{"formula": "amorphous HfO2 with 6.7 OH per nm²", "case": "reaction O-H* + HfCl4 → O-HfCl3* + HCl at a full inhibitor layer of 1,2,4-triazole (bound by triazole + OH* → C2H2N3* + H2O; 4.2 per nm²), less one molecule per cell,, 1.19 nm² cell", "xc": "r2SCAN+rVV10", "remark": "not checked against measurements; one patch of a glass that a learned potential made; other bonds change too", "reaction energy from the separated reactants to the separated products [eV]": -0.49}